First-principles data

Task: estimate the PBEsol on HSE06 geometries result for Zn replacing B in cubic boron nitride (charge 0, spin 1/2, about C3v symmetry, nucleus: B with 4 N at 1.50 to 1.58 Å, 3.19 Å from the atom with the most spin, mean of 6 alike) (remark: the sign means little, as η is near 1).
Answer: CQ(¹¹B) -0.46 MHz